DFT results

| crystal | space group | system | functional | result |
|---|---|---|---|---|
| K2ZnCl4 | I4/mmm | - | BEEF-vdW | frequency of the lowest Γ-point optical mode (negative values denote imaginary frequencies) 63.47 cm^-1 |
| Sn2Ge7Si3 | P3m1 | - | PET-OMat-S (machine-learned potential) | frequency of the lowest Γ-point optical mode (negative values denote imaginary frequencies) 34.84 cm^-1 |
| L12 Pt3Sn | Pm-3m | - | LDA | frequency of the lowest Γ-point optical mode (negative values denote imaginary frequencies) 91.67 cm^-1 |
| CsLiI2 | P4/nmm | - | r²SCAN+D4 | frequency of the lowest Γ-point optical mode (negative values denote imaginary frequencies) 22.38 cm^-1; average ε∞ 3.065; isotropically averaged refractive index n(λ → ∞) 1.751; optical birefringence (extraordinary minus ordinary) -0.034 |
| Mg2CdZn2Se5 | I-4m2 | - | MACE-MPA-0 (machine-learned potential) | frequency of the lowest Γ-point optical mode (negative values denote imaginary frequencies) 37.44 cm^-1 |
| Zn5NiO6 | C2/m | - | HSE06 | frequency of the lowest Γ-point optical mode (negative values denote imaginary frequencies) 138.3 cm^-1 |
| Rb2K3AgO2Te | Pmm2 | +1% biaxial strain in the (100) plane | PBEsol | frequency of the lowest Γ-point optical mode (negative values denote imaginary frequencies) 50.56 cm^-1; average ε∞ 3.472; isotropically averaged refractive index n(λ → ∞) 1.863 |
| Cd3HgSe3Te | P3m1 | - | PBEsol | frequency of the lowest Γ-point optical mode (negative values denote imaginary frequencies) 20.04 cm^-1; lattice thermal conductivity (κxx + κyy + κzz)/3 at room temperature 1.463 W/(m K); lattice thermal conductivity perpendicular to the c axis at room temperature 1.625 W/(m K); mean phonon thermal conductivity κph at room temperature, excluding phonon-isotope scattering 1.475 W/(m K) |